First-principles data

Task: estimate the ωB97M-V//r2SCAN+rVV10 result for the reaction [C5H7O2]* + Hf(NEtMe)4 → NEtMe* + [C5H7O2]Hf(NEtMe)3* (Hf(NEtMe)4 = tetrakis(ethylmethylamido)hafnium) at a full inhibitor layer of acetylacetone (enol) (bound by Hacac + OH* → C5H7O2* + H2O; 3.3 per nm²), less one molecule per cell, on amorphous HfO$_2$ with 6.7 OH/nm² (1.19 nm² cell) (remark: not checked against measurements; one patch of a glass that a learned potential made; other bonds change too).
Answer: reaction energy (from the separated reactants to the adsorbed products) -0.10 eV

Q: What does r2SCAN give for an O atom (bonded to 1 In, 1 Ga and 1 Zn; 3.64 Å from the defect) at an O vacancy (charge +2; the missing O was bonded to 2 In, 1 Ga and 1 Zn; nearest metals In at 2.4 Å, In at 2.5 Å, Zn at 2.5 Å, Ga at 2.9 Å and Ga at 3.4 Å) in a-InGaZnO$_4$ model prepared by cooling at 3 K/ps (remark: not checked against measurements; a learned potential made the glass; without the cell's charged background, about 0.2 eV higher per unit of positive charge; with the core hole its sign may differ)?
A: The initial-state O 1s binding-energy shift (relative to its element's mean in the defect-free film) is -0.36 eV and the initial-state O 1s binding-energy shift (relative to the same atom without the defect) is 0.02 eV.

Task: estimate the r2SCAN on r2SCAN+rVV10 geometries result for the adsorbed product of the step O-Hf(MeCp)2(OMe)* + H → O-Hf(MeCp)2* + MeOH (earlier: Hf(MeCp)2Me(OMe) binds at O-H and loses Me as CH4) on α-cristobalite SiO$_2$(101) surface with 4.9 single silanol groups per nm² (coverage 0.61 per nm²) (remark: the product may have lower forms).
Answer: shift of the vacuum level by the adsorbate (relative to the adsorbate-free surface) -0.42 eV

Q: What does r2SCAN ΔSCF on r2SCAN+rVV10 geometries give for a C atom (bonded to 3 H and N) of intact adsorbed MeNH2 on unpassivated silicon (100) in the p(2×2) tilted-dimer structure (coverage 0.85 per nm²) (remark: not checked against measurements)?
A: The core-level C 1s binding-energy shift (relative to C bonded to 3 H and N in gaseous MeNH2) is 0.11 eV, the initial-state part of the C 1s shift (relative to C bonded to 3 H and N in gaseous MeNH2) is 2.29 eV and the final-state (screening) part of the C 1s shift (relative to C bonded to 3 H and N in gaseous MeNH2) is -2.18 eV.

Q: What does DD-r2SCAN give for a Ru dopant on a Ga site (Ru$_{\mathrm{Ga}}$) in α-gallium nitride (net spin 1 μB at charge +2 and 0 μB at charge +1) (remark: such values missed their lab check)?
A: The vertical emission energy if radiative (electron capture at charge +2) is 2.49 eV, the vertical photoionization energy (electron release from charge +1) is 3.45 eV, the vertical emission energy if radiative (hole capture at charge +1) is 0.24 eV and the vertical photoionization energy (hole release from charge +2) is 1.20 eV.

Task: estimate the r2SCAN+rVV10 result for the band of the rock of CH3 bonded to Si (mixed with the rock of CH3 bonded to Ru and Si; one mode per cell) at the reacting site before the step Cl* + SiMe3* → SiMe3Cl (earlier: SiMe3Cl dissociates at its bond to Cl) on bare Ru(0001) (1.0 nm² cell) (remark: such values missed their lab check in r2SCAN+rVV10).
Answer: harmonic wavenumber 820 cm-1 and harmonic wavenumber with D in place of H 658 cm-1

Task: estimate the r2SCAN+rVV10 result for polar orthorhombic (Pca21) ZrO2 with Sc on 6.25% of the cation sites and Ta on 6.25% of the cation sites (stress-free, one quasi-random Zr28Sc2Ta2O64 cell, single domain, axis 1 the long one and 3 along the polarization as counted from fluorite) (remark: not checked against measurements).
Answer: piezoelectric constant d33 -2.5 pm/V, piezoelectric constant d31 -3.1 pm/V, piezoelectric constant d32 -2.9 pm/V, piezoelectric constant d15 -3.2 pm/V, piezoelectric constant d24 8.4 pm/V and piezoelectric constant d33,f of a clamped film (along c) -4.38 pm/V

Q: What does RPBE give for silicon diffusion along the Σ5 (210)[001] symmetric tilt grain boundary in fcc copper (remark: the same calculation in r2SCAN missed its lab check)?
A: The segregation energy from its most stable site in bulk Cu (negative if bound) is -0.35 eV.